Compound, Symmetry, Theory, Single-crystal elastic constant C44 [GPa], VRH Poisson's ratio, Longitudinal wave velocity of the polycrystalline aggregate [km/s], vt (polycrystal) [km/s], ΘD (elastic) [K]
AlAgPd₂, "P4/mmm, No. 123", PET-OMAD-S (machine-learned potential), 74.72, 0.337, 4.733, 2.348, 320.1
Al₂V₅TiC₄, "P3m1, No. 156", PET-OMAD-S (machine-learned potential), 143.7, 0.217, 8.345, 5.015, 742.2